Simulation summary

[r2SCAN] Be4B (space group P4/nmm), neutral Be vacancy (11-fold site), 40-atom cell: average nearest-neighbor outward relaxation at the defect site = -0.040 angstrom, maximum host-atom displacement = 0.191 angstrom
[PBEsol] Ba3Au4Al4 (space group I-42m), Sr substituting for Ba, 1 in 9: ΔE_sub = -0.10 eV
[r2SCAN] WSeTe, gallium substitutional on tungsten (GaW) in a sheet, 6.25% Ga: average DOS within approximately ±0.4 eV of the Fermi level = 0.220 states/eV per atom
[mBEEF] La8P4S3 (space group C2/m), neutral lanthanum vacancy (VLa) (next to 3 P and 3 S), 30-atom cell, from the pure elements (remark: doubtful: it includes the strain energy of another functional's geometry): ΔEf = 3.69 eV
[HISS] Y3Zr2N4 (space group P-3m1): average DOS within approximately ±0.4 eV of the Fermi level = 0.309 states/eV per atom
[optPBE-vdW] Mg6Pd5Sn (space group Immm), (010) surface, 10.0 Å film: theoretical bandgap energy = 0.00 eV
[HISS] half-Heusler RuVSb, (110) surface, 6.3 Å film: theoretical minimum direct band gap = 0.817 eV
[r2SCAN+SOC] Al2GaB2N5 (space group Imm2), (010) surface, 7.1 Å film: electron affinity χ = 2.12 eV
[N12] Ca2AsH (space group P4/nmm), (001) surface, 8.1 Å film: electron affinity χ = 1.24 eV
[PBEsol] PdPt3 (space group P63/mmc), (0001) surface, 9.3 Å film: surface formation energy = 1.61 J m⁻²
[HSE12s] Si5C (space group Cmc21), neutral F interstitial, 60-atom cell: average DOS within approximately ±0.4 eV of the Fermi level = 0.071 states/eV per atom
[PBEsol] hexagonal HfB2, neutral boron interstitial (B_i), 24-atom cell: average DOS within approximately ±0.4 eV of the Fermi level = 0.142 states/eV per atom
[vdW-DF2] WCo3Ni4 (space group I4/mmm): average DOS within approximately ±0.4 eV of the Fermi level = 1.107 states/eV per atom, spin polarization near EF = -37.13 %, maximum site-projected spin moment = 1.717 μ_B
[HSE06] CsH (space group P63/mmc), (10-10) surface, 18.6 Å film: theoretical bandgap energy = 2.30 eV [experiment: CsH (Fm-3m): band gap = 4.4 eV (at zero pressure)]
[HSE03] Cs2GeBr6 (space group Fm-3m), (110) surface, 7.5 Å film (remark: doubtful: it includes the strain energy of another functional's geometry): surface formation energy = 0.08 J m⁻²
[DSH] Al2ScN3 (space group P3m1), neutral aluminum vacancy (VAl) (site 2 of 4), 48-atom cell: theoretical highest occupied to lowest unoccupied eigenvalue gap = 2.229 eV, total spin magnetic moment of the cell = 3 μ_B, maximum site-projected spin moment = 0.686 μ_B